SnPbTeS (Pmmm)
functional: HSE12s
remark: doubtful: it includes the strain energy of another functional's geometry
energy of mixing ΔE$_{mix}$ (reference states: PbSnS$_2$ and PbSnTe$_2$, both in space group P4/mmm): 70.92 meV/atom

Co2Ni3Si10 (I4/mmm)
functional: PBEsol
elastic stiffness c33: 246.1 GPa
elastic stiffness c44: 110.2 GPa
Hill-averaged Poisson ratio: 0.304

In2Al3P4Sb (Cm)
functional: PBEsol
S-wave velocity of the polycrystalline material: 3.037 km s⁻¹
Debye temperature from elastic constants: 350.6 K

MnCrMg$_6$O$_8$ (P4/mmm), neutral oxygen interstitial ($\mathrm{O_{i}}$), supercell size: 32 atoms
functional: PBEsol+U
density of states N(E) averaged over approximately E$_F$ ± 0.4 eV: 0.035 states/eV per atom
spin polarisation near the Fermi level: 100 %
M$_{tot}$ per cell: 16 μB
largest on-site spin moment: 4.532 μB

Ni$_3$Mn (P6$_3$/mmc), cobalt-for-manganese substitution (CoMn), 1-in-6 replacement
functional: HSE03
remark: doubtful: the cells may be in different spin or electronic states, so their differences needn't come from the stated change
density of states N(E) averaged over approximately E$_F$ ± 0.4 eV: 0.315 states/eV per atom
spin polarisation near the Fermi level: -35.73 %
M$_{tot}$ per cell: 36.77 μB
largest on-site spin moment: 4.046 μB

SnNa$_2$GeF$_4$Br$_2$ (Pm)
functional: rSCAN
CBM effective mass: 0.79 m_e

Sc2Ru3Al (Cmmm), (100) surface, 10.8 Å film
functional: LDA
remark: doubtful: it includes the strain energy of another functional's geometry
surface energy: 2.38 J/m²

Ag$_2$NaCl$_3$ (I4/mmm), (001) surface, 16.4 Å thick film
functional: r²SCAN
surface energy: 0.23 J/m²